[HSE06] ThNa2Sb2 [P-3m1, #164]: formation enthalpy = -0.77 eV per atom
[BLYP] SrRhO3 [Imma] (remark: doubtful: it includes the strain energy of another functional's geometry): formation enthalpy = -1.88 eV per atom
[WC] Al4RhRu3 [Cmmm, #65] (remark: doubtful: it includes the strain energy of another functional's geometry): formation enthalpy = -0.75 eV per atom
[PET-OMat-S (machine-learned potential)] Ta2NbN3 [P-6]: formation enthalpy = -1.14 eV per atom
[MS1] rock-salt MgS: formation enthalpy = -1.56 eV per atom [lab value: formation enthalpy -84.39 kcal/mol (298 K)]
[LAK] Ge2HfZrO6 [Pm, #6] (remark: doubtful: it includes the strain energy of another functional's geometry): formation enthalpy = -2.74 eV per atom
[PBEsol] NiReS4 [Cmmm]: formation enthalpy = -0.20 eV per atom
[HSE06] Ru2NbTi3 [P4/mmm, #123]: formation enthalpy = -0.65 eV per atom
[HSE06+D3(BJ)] C6H2B2F2Se4 [P-1, #2]: formation enthalpy = -0.37 eV per atom
[PBEsol] NbZr2HfS8 [I4/mmm, #139]: formation enthalpy = -1.14 eV per atom
[HSE06] InAg8 [I4/mmm, #139]: formation enthalpy = -0.04 eV per atom
[PBEsol] PtNb [R-3m, #166]: formation enthalpy = -0.37 eV per atom
[MACE-MPA-0 (machine-learned potential)] Cu16RuCo [C2/m, #12]: formation enthalpy = 0.10 eV per atom
[SevenNet-0 (machine-learned potential)] Cu6SiO8 [F-43m, #216]: formation enthalpy = -0.61 eV per atom
[vdW-DF-cx] gamma-Y2Si2O7 [P21/c] (remark: doubtful: it includes the strain energy of another functional's geometry): formation enthalpy = -3.36 eV per atom
[r2SCAN] In2MgN [P6_3/mmc, #194]: formation enthalpy = 0.07 eV per atom
[OFR2] Ti2WZr2C5 [R3m, #160] (remark: doubtful: it includes the strain energy of another functional's geometry): formation enthalpy = -0.81 eV per atom
[PBEsol] Al3Ni2Ru4Ti3 [P-3m1, #164]: formation enthalpy = -0.73 eV per atom
[PBEsol] B7N3Sb2As2 [P1, #1]: formation enthalpy = 0.21 eV per atom
[SCAN+rVV10] BiZr2As [R-3m, #166]: formation enthalpy = -0.87 eV per atom
[PBEsol] K2TlScCl6 [P4/mmm]: formation enthalpy = -1.68 eV per atom
[PBEsol] TiSc2Ge [Cmcm, #63] (remark: doubtful: it relaxed to a cell whose proportions differ from the given one's by over 8%): formation enthalpy = -0.41 eV per atom
[revTPSS] TaTi3Al8 [Cm] (remark: doubtful: it includes the strain energy of another functional's geometry): formation enthalpy = -0.40 eV per atom
[LDA] AgSn [R-3m]: formation enthalpy = 0.10 eV per atom